DFT results

At the DD-PBE0 level, an O vacancy in amorphous In-W oxide (In:W = 5:1) (Fermi level at the conduction band minimum, against ½O2) (remark: a learned potential made the glass; not checked against measurements; single trapped electrons weren't searched, and may be lower in hybrids) shows a standard deviation over sites of the formation energy (charge +2) of 0.61 eV.
According to HSE, the chlorine–aluminum complex (Cl_C–Al_Si) in 4H-silicon carbide (P6_3mc, no. 186) (4H polytype, charge -1, spin 1/2, on the hexagonal site of C and the quasi-cubic site of Si, about C1 symmetry, nucleus: Si with 3 C at 1.83 to 1.84 Å, 1 Cl at 2.47 Å and 1 Si at 2.63 Å, with the most spin) (remark: the isotropic part lacks core polarization) has a principal ²⁹Si hyperfine value (smallest in size) of -82.1 MHz, a principal ²⁹Si hyperfine value (middle in size) of -82.2 MHz and a principal ²⁹Si hyperfine value (largest in size) of -218 MHz.
According to r²SCAN with semicore states, an O atom (bonded to 1 In and 2 Ga at 1.87 to 2.13 Å) in In-Ga-Zn oxide (amorphous, 1:4:1 metal atomic ratio) (quenched sample no. 5, free of defects) (remark: such values missed their lab check; a learned potential made the glass) has a quadrupole coupling C_Q of ¹⁷O of 5.84 MHz.
At the r²SCAN level, the hydrogen–vacancy complex (H_i–V_Sr) in tetragonal strontium titanate (I4/mcm, no. 140) (charge -1, Cs symmetry, atom: the defect's H, with 1 O as neighbours) (remark: the perfect host has unstable modes in r2SCAN) shows an on-site force constant (stiffest axis, with all other atoms held) of 48.3 eV/Å², an on-site force constant (middle axis, with all other atoms held) of 2.66 eV/Å², an on-site force constant (softest axis, with all other atoms held) of 1.13 eV/Å² and a harmonic zero-point energy with H less that with D of 88 meV.
According to PBEsol on HSE06 geometries, Y on Al's site next to a vacancy of N in wurtzite AlN (P63mc) (charge +2, spin 1/2, about Cs symmetry, nucleus: Y with 4 N at 2.14 to 2.83 Å, part of the defect, 3.16 Å from the atom with the most spin) (remark: the isotropic part lacks core polarization) has an isotropic ⁸⁹Y hyperfine coupling a of -84.3 MHz and an axial ⁸⁹Y hyperfine coupling b (A∥ = a + 2b) of -12.2 MHz.
According to HSE, the vacancy–gallium complex (V_O–Ga_In) in bixbyite indium oxide (Ia-3, no. 206) (charge-state-specific ground-state geometry) (remark: not checked against measurements) has a lowest principal value of the elastic dipole (positive if it expands the crystal) (charge +2, Fermi level at the valence band top) of -7.9 eV, a middle principal value of the elastic dipole (positive if it expands the crystal) (charge +2, Fermi level at the valence band top) of -4.2 eV and a highest principal value of the elastic dipole (positive if it expands the crystal) (charge +2, Fermi level at the valence band top) of -3.1 eV.
At the PBEsol ΔSCF on r²SCAN geometries level, As on Ge's site next to a vacancy of Ge in diamond-cubic Ge (Fd-3m) (at the measured lattice, charge -1, atom: Ge with 3 Ge at 2.45 to 2.46 Å and 1 As at 2.48 Å, 2.5 Å from the defect) (remark: such values missed their lab check; the ground state's spin is unsure; one k-point can split like atoms by about 0.3 eV) shows a core-level Ge 2p binding-energy shift (relative to the perfect crystal) of -0.12 eV.
According to RPBE//rev-vdW-DF2, the reaction CH3* → CH2* + H* on Ru(10-15) precovered with 7.4 CH3 per nm² (1.35 nm² cell) (remark: not checked against measurements) has a reaction energy (each species adsorbed separately) of -0.13 eV.
At the r²SCAN level, the vacancy–niobium complex (V_S–Nb_W) in tungstenite (tungsten disulfide) (P6_3/mmc, no. 194) (2H, expt. lattice, -1 charge state) (remark: such values missed their lab check, which had only other elements) shows an initial-state W 4f binding-energy shift from the perfect crystal (mean over 2 atoms 2.5 Å from the defect's centre) of -0.61 eV, an initial-state S 2p binding-energy shift from the perfect crystal (mean over 2 atoms 2.5 Å from the defect's centre) of -0.72 eV, an initial-state S 2p binding-energy shift from the perfect crystal (one atom 2.6 Å from the defect's centre) of -0.86 eV, an initial-state S 2p binding-energy shift from the perfect crystal (mean over 2 atoms 3.3 Å from the defect's centre) of -0.42 eV, an initial-state W 4f binding-energy shift from the perfect crystal (mean over 2 atoms 3.4 Å from the defect's centre) of -0.47 eV and an initial-state S 2p binding-energy shift from the perfect crystal (mean over 2 atoms 3.4 Å from the defect's centre) of -0.67 eV.
At the r²SCAN ΔSCF on r²SCAN+rVV10 geometries level, a Ru atom (bonded to 6 C, and to 2 Ru and 2 Al of the surface) of intact adsorbed RuCp2 on RuAl(110) (clean surface) (θ = 1.00 nm⁻²) (remark: not checked against measurements; partly dissociated, with a bond stretched by over 18%; at best metastable, as a reacted form is lower; less sure for a transition metal in a compound) shows a core-level Ru 3d5/2 binding-energy shift (relative to Ru bonded to 10 C in gaseous RuCp2, after adding the adsorbate-free surface's work function) of -1.32 eV, an initial-state part of the Ru 3d5/2 shift (relative to Ru bonded to 10 C in gaseous RuCp2, after adding the adsorbate-free surface's work function) of 1.83 eV and a final-state (screening) part of the Ru 3d5/2 shift (relative to Ru bonded to 10 C in gaseous RuCp2, after adding the adsorbate-free surface's work function) of -3.15 eV.
At the LAK on r²SCAN geometries level, an In atom (bonded to 5 O; 3.82 Å from the defect) at an O vacancy holding one H (charge -1; as H on metal; the missing O was bonded to 2 In and 1 Ga; nearest metals In at 1.9 Å, In at 2.0 Å, Ga at 2.8 Å, In at 3.4 Å and In at 3.4 Å) in amorphous indium-gallium oxide (2:1 In:Ga) (remark: such values missed their lab check, which had only other elements; a learned potential made the glass; it may ionize in a larger cell; metals trap two of the electrons, and in HSE06 such forms are almost never as stable as charge +1; includes a lasting rearrangement of the glass; the sign means little, as η is near 1) shows a quadrupole coupling C_Q of ¹¹⁵In of -234 MHz.
At the r²SCAN-D4//ωB97X-D3(BJ) level, the reactant complex of the gas-phase insertion TaF5 + SiHCl → Ta(SiHClF)F4 (singlet) (remark: not checked against measurements) shows an enthalpy at 298 K relative to the separated reactants of -84.2 kJ/mol.